Calculated properties

Calculations on NbSn2 [I4/mmm] with PBEsol yield a formation energy per atom of -0.17 eV per atom.
With r2SCAN, we obtain for Mg6 Se1 Te5 [R3, #146] a formation energy per atom of -1.12 eV per atom.
With LDA, we obtain for Ag2 Pt1 Zr1 [Cmcm, #63] (remark: doubtful: it includes the strain energy of another functional's geometry) a formation energy per atom of -0.41 eV per atom.
Calculations on Ba4BiAsO8 [Cmmm] with BEEF-vdW yield a formation energy per atom of -2.23 eV per atom.
With LDA, we obtain for Ge3 Sr2 Zn1 [Cm, #8] (remark: doubtful: it includes the strain energy of another functional's geometry) a formation energy per atom of -0.48 eV per atom.
With HSE06, we obtain for PbZn3Se2Te2 [Cm] a formation energy per atom of -0.58 eV per atom.
With HSE06+D3(BJ), we obtain for ZrSnTe4 [P3m1] a formation energy per atom of -0.58 eV per atom.
With SevenNet-l3i5 (machine-learned potential), we obtain for SrBi2HfO6 [R3] a formation energy per atom of -2.24 eV per atom.
With LDA, we obtain for Ti2Nb4C3 [P-3m1] a formation energy per atom of -0.58 eV per atom.
With LDA, we obtain for Cd1 Pb2 S5 Sn2 [R-3m, #166] (remark: doubtful: it includes the strain energy of another functional's geometry) a formation energy per atom of -0.55 eV per atom.
With HSE06, we obtain for Mg5 Se2 Te4 Zn1 [P3m1, #156] a formation energy per atom of -1.07 eV per atom.
Calculations on S3 Sb1 Sc3 [Cm, #8] with r²SCAN+SOC (remark: doubtful: it includes the strain energy of another functional's geometry) yield a formation energy per atom of -1.51 eV per atom.
With vdW-DF2, we obtain for Cs1 K1 Li2 Se4 Zr1 [P2, #3] a formation energy per atom of -1.53 eV per atom.
With HSE06, we obtain for Au1 Ga1 Mg1 Sr1 [R3m, #160] a formation energy per atom of -0.44 eV per atom.
Calculations on Cd1 Cs2 La2 Se6 Zn1 [Amm2, #38] with LDA (remark: doubtful: it includes the strain energy of another functional's geometry) yield a formation energy per atom of -1.39 eV per atom.
With HSE06, we obtain for Na1 Te3 V1 [C2221, #20] (remark: doubtful: it relaxed to a cell whose proportions differ from the given one's by over 8%) a formation energy per atom of -0.44 eV per atom.
Calculations on Si3GeS8 [I-42m] with LDA yield a formation energy per atom of -0.65 eV per atom.
Calculations on La6Zn4AlGa [I4/mmm] with SCAN+rVV10 yield a formation energy per atom of -0.39 eV per atom.
Calculations on Mg3InSc4Ni2 [Amm2] with r2SCAN yield a formation energy per atom of -0.32 eV per atom.
When CsNO2 (Pm-3m) is measured, the formation enthalpy is -85 kcal/mol (298 K). With LDA, we obtain for CsNO2 [Cm] a formation energy per atom of -1.32 eV per atom.
With r2SCAN, we obtain for Au3 Sb2 Sn1 [I4/mmm, #139] a formation energy per atom of -0.07 eV per atom.
Calculations on Bi2O2S [P-3m1] with r2SCAN yield a formation energy per atom of -1.03 eV per atom.
Calculations on HfAg2In [F-43m] with HSE06 (remark: doubtful: it includes the strain energy of another functional's geometry) yield a formation energy per atom of 0.02 eV per atom.
With r2SCAN, we obtain for Ca1 F6 Mg1 Rb2 [Fm-3m, #225] a formation energy per atom of -3.65 eV per atom.